{"compound": "Pb3 S1 Te3 Zn1", "space_group": "No. 38", "method": "r2SCAN meta-GGA", "calculated minimum direct band gap [eV]": 1.074}
{"compound": "Nb3Al2C", "space_group": "P4132", "system": "Ca substituting for Nb, 1 in 12", "method": "PET-OMat-S (machine-learned potential)", "substitution energy [eV]": 2.35}
{"compound": "Ba3 Ca1 Mg2", "space_group": "No. 123", "system": "neutral missing Ca atom (v_{Ca}), 24-atom host supercell, chemical potentials taken from the elemental phases", "method": "vdW-DF-C09", "remark": "doubtful: it includes the strain energy of another functional's geometry", "formation energy E_f [eV]": 1.79}
{"compound": "Zr2AuC", "space_group": "Cmcm", "system": "(001) surface, 4.7 Å film", "method": "r2SCAN+SOC", "work function [eV]": 3.58}
{"compound": "Co2 Sb2 Sr1", "space_group": "No. 139", "system": "(1 0 1) face, 12.0 Å thick", "method": "HISS", "remark": "doubtful: it includes the strain energy of another functional's geometry", "surface energy σ [J m-2]": 0.16}
{"compound": "Ca4CuGa", "space_group": "I422", "system": "neutral O interstitial, 24-atom cell, from the pure elements", "method": "DFT-LDA", "remark": "doubtful: it includes the strain energy of another functional's geometry", "formation energy E_f [eV]": -5.75}
{"compound": "Bi4 Ni1 Pd1 Pt2", "space_group": "No. 10", "method": "WC", "density of states within about 0.4 eV of the Fermi energy [states/eV per atom]": 0.529}
{"compound": "N5 Nb4 V1", "space_group": "No. 187", "system": "neutral missing N atom (Va_{N}) (site 1 of 3), supercell size: 40 atoms", "method": "r2SCAN meta-GGA", "average nearest-neighbor outward relaxation at the defect site [Å]": 0.014, "maximum host-atom displacement [Å]": 0.026}
{"compound": "Ca1 Cl1 Cs2 I3", "space_group": "No. 71", "method": "DFT (PBEsol)", "remark": "doubtful", "orientationally averaged effective hole mass (harmonic average) [m_0]": 1.413}
{"compound": "V3 W5", "space_group": "No. 123", "method": "DFT (PBEsol)", "formation energy from the elements [eV per atom]": -0.10}
{"compound": "Hf1 Pd1 Zn2", "space_group": "No. 216", "system": "(1 1 0) face, 4.4 Å thick", "method": "DFT (PBEsol)", "surface energy σ [J m-2]": 1.56}
{"compound": "Cs4 Re6 Se13", "space_group": "No. 15", "method": "HSE06 hybrid DFT", "remark": "doubtful: it includes the strain energy of another functional's geometry", "formation energy from the elements [eV per atom]": -0.78}